First-principles data

Compound  Space group  System  Method  Result
tetragonal CdIn3Pt2Zn2  No. 107  -  PET-MAD-S 1.6 (machine-learned potential)  volume per atom 18.2 Å³/atom
monoclinic Ge6Si  No. 12  neutral missing Ge atom (site 2 of 6), in the germanium-rich limit, using a cell of 56 atoms  MACE-MPA-0 (machine-learned potential)  defect formation enthalpy ΔHf 1.69 eV
rhombohedral COTi2  No. 166  -  PBE+U  near-Fermi-level density of states (DOS, window half-width ≈ 0.2 eV) 0.394 states/eV per atom
YSc3O6  R3  Sn substituting for Sc (site 1 of 3), 1 in 12  PET-OMat-S (machine-learned potential)  energy of substitution 5.38 eV
tetragonal GeN4Si2  No. 122  neutral missing Si atom, calculated in a cell of 28 atoms  PBE  mean radial shift ⟨Δr⟩ of the defect's first neighbours (negative if inward) 0.111 Å; max. displacement of host atoms 0.159 Å
tetragonal ClCsIRb  No. 99  neutral missing Rb atom, 32-site supercell, all Δμ = 0 relative to the elemental phases  r²SCAN  defect formation enthalpy ΔHf 4.70 eV
triclinic GeO7ScSiY  No. 1  -  MACE-MPA-0+D3(BJ) (machine-learned potential)  arithmetic mean of the Voigt and Reuss shear moduli 53.00 GPa; polycrystalline Young's modulus (Hill) 140.4 GPa; maximum phonon frequency at Γ (simulation cell) 935.9 cm-1; energy of mixing ΔE_mix (reference states: Sc2GeSiO7 and Y2GeSiO7, both in space group Cm) -4.499 meV atom⁻¹; Poisson's ratio (Hill) 0.325; polycrystalline longitudinal sound velocity 7.064 km/s
trigonal Ge3Si7Sn2  No. 156  P substitutional on Si (site 6 of 7), 14.3% P doping  LAK  near-Fermi-level density of states (DOS, window half-width ≈ 0.4 eV) 0.140 states/eV per atom